C3 Cr5 (space group R-3m) / r2SCAN / magnetic moment: 0.0 μB/atom